| Crystal | Space group | Case | Theory | Remark | E_surf [J/m²] |
|---|---|---|---|---|---|
| TaCoCuAl | F-43m | (110) surface, 10.5 Å film | DFT-PBEsol | - | 2.3 |
| CdZn2SeTe2(100) surface | I-4m2 | slab thickness = 8.6 Å | PET-OMat-S (machine-learned potential) | - | 0.2 |
| RhNbO4(001) surface | P2/c | slab thickness = 7.7 Å | DFT (r2SCAN) | - | 1.7 |
| YCu3Ga2(10-10) surface | P63/mmc | slab thickness = 7.1 Å | hybrid DFT (HSE06) | doubtful: it includes the strain energy of another functional's geometry | 1.4 |